DFT results

* FeCoNa₂F₆ in C2/m: PBE lattice constant a 10.37 angstrom, cell parameter along the b axis 3.091 angstrom, lattice constant c 7.547 angstrom, crystal density 3.772 g/cc, average distance from each atom to its closest neighbor 2.118 angstrom, conventional-cell β 90.42 degrees
* ordered Ge₀.₅Si₀.₅O₂ (001) in P2₁/c, 9.4 Å thick layer: PBE average distance from each atom to its closest neighbor 1.738 angstrom, height difference between the highest and lowest nuclei in the film 8.885 angstrom, shortest interatomic distance d_min 1.641 angstrom